Computed values

With optB88-vdW//rev-vdW-DF2, we obtain for the reaction 2 WOF4(g) + 3/2 SiH4(g) → W(s) + WO2F2(g) + 3/2 SiF4(g) + 3 H2(g) (remark: this method missed its lab check, putting depositions too far uphill) an electronic energy change of the reaction, ΔE of -4.17 eV, a free energy of reaction, ΔG_r, at 200 °C and a partial pressure of 1 bar for each gas of -5.21 eV, a free energy of reaction, ΔG_r, at 300 °C and a partial pressure of 1 bar for each gas of -5.41 eV and a free energy of reaction, ΔG_r, at 400 °C and a partial pressure of 1 bar for each gas of -5.62 eV. With r2SCAN+rVV10//rev-vdW-DF2, we obtain for the reaction of gaseous RuCl4 with 7/6 Al(CH3)3(g) to give solid RuAl, 1/6 AlCl3(g) and 7/2 CH3Cl(g) (remark: this method missed its lab check, putting depositions too far uphill) an electronic energy change of the reaction, ΔE of -3.02 eV, a free energy of reaction, ΔG_r, at 200 °C and a partial pressure of 1 bar for each gas of -3.46 eV, a free energy of reaction, ΔG_r, at 300 °C and a partial pressure of 1 bar for each gas of -3.57 eV and a free energy of reaction, ΔG_r, at 400 °C and a partial pressure of 1 bar for each gas of -3.66 eV. Calculations on the reaction 3 HfCl4(g) + 9/2 (CH3)2NNH2(g) → Hf3N4(s) + 9/2 CH3NCH2(g) + 12 HCl(g) + 1/2 NH3(g) with RPBE//rev-vdW-DF2 (remark: this method missed its lab check, putting depositions too far uphill) yield an electronic energy change of the reaction, ΔE of 8.06 eV, a free energy of reaction, ΔG_r, at 200 °C and a partial pressure of 1 bar for each gas of 0.45 eV, a free energy of reaction, ΔG_r, at 300 °C and a partial pressure of 1 bar for each gas of -0.80 eV and a free energy of reaction, ΔG_r, at 400 °C and a partial pressure of 1 bar for each gas of -2.06 eV. Calculations on the reaction Cu(P(CH3)3)(acac)(g) + Al(CH3)3(g) → Cu(s) + Al(acac)(CH3)2(g) + P(CH3)3(g) + CH3(g) (acac: acetylacetonate) with optB88-vdW//rev-vdW-DF2 (remark: this method missed its lab check, putting depositions too far uphill) yield an electronic energy change of the reaction, ΔE of -0.59 eV, a free energy of reaction, ΔG_r, at 200 °C and a partial pressure of 1 bar for each gas of -1.18 eV, a free energy of reaction, ΔG_r, at 300 °C and a partial pressure of 1 bar for each gas of -1.28 eV and a free energy of reaction, ΔG_r, at 400 °C and a partial pressure of 1 bar for each gas of -1.39 eV. Calculations on the deposition of solid Rh from one Rh(CH2CHCH2)(CO)2(g) and 21/4 O2(g), releasing 5 CO2(g) and 5/2 H2O(g) with RPBE//rev-vdW-DF2 (remark: this method missed its lab check, putting depositions too far uphill) yield an electronic energy change of the reaction, ΔE of -22.41 eV, a free energy of reaction, ΔG_r, at 200 °C and a partial pressure of 1 bar for each gas of -22.64 eV, a free energy of reaction, ΔG_r, at 300 °C and a partial pressure of 1 bar for each gas of -22.72 eV and a free energy of reaction, ΔG_r, at 400 °C and a partial pressure of 1 bar for each gas of -22.81 eV. With rev-vdW-DF2, we obtain for the reaction MoF5(g) + 39/4 SiH2Cl2(g) → MoSi2(s) + 5/4 SiF4(g) + 13/2 SiHCl3(g) + 13/2 H2(g) (remark: this method missed its lab check, putting depositions too far uphill) an electronic energy change of the reaction, ΔE of -7.85 eV, a free energy of reaction, ΔG_r, at 200 °C and a partial pressure of 1 bar for each gas of -9.01 eV, a free energy of reaction, ΔG_r, at 300 °C and a partial pressure of 1 bar for each gas of -9.21 eV and a free energy of reaction, ΔG_r, at 400 °C and a partial pressure of 1 bar for each gas of -9.42 eV. Calculations on the reaction Co(iPr-amd)2(g) + CH3CH2OH(g) → Co(s) + 2 HiPr-amd(g) + CH3CHO(g) (HiPr-amd: N,N'-diisopropylacetamidine, iPr-amd: N,N'-diisopropylacetamidinate) with RPBE//rev-vdW-DF2 (remark: this method missed its lab check, putting depositions too far uphill) yield an electronic energy change of the reaction, ΔE of -1.17 eV, a free energy of reaction, ΔG_r, at 200 °C and a partial pressure of 1 bar for each gas of -2.22 eV, a free energy of reaction, ΔG_r, at 300 °C and a partial pressure of 1 bar for each gas of -2.42 eV and a free energy of reaction, ΔG_r, at 400 °C and a partial pressure of 1 bar for each gas of -2.62 eV. Calculations on the reaction 1/2 [NiCl2]2(g) + 6 SiH3Cl(g) → NiSi2(s) + 4 SiH2Cl2(g) + 5 H2(g) with optB88-vdW//rev-vdW-DF2 (remark: this method missed its lab check, putting depositions too far uphill) yield an electronic energy change of the reaction, ΔE of -3.73 eV, a free energy of reaction, ΔG_r, at 200 °C and a partial pressure of 1 bar for each gas of -4.76 eV, a free energy of reaction, ΔG_r, at 300 °C and a partial pressure of 1 bar for each gas of -4.95 eV and a free energy of reaction, ΔG_r, at 400 °C and a partial pressure of 1 bar for each gas of -5.14 eV.